DFT results

seligmannite CuPbAsS3, S-site Cl (site 3 of 4), 1 in 12 / BLYP / net spin moment of the cell 0.999 μB / largest spin moment on one atom 0.291 μB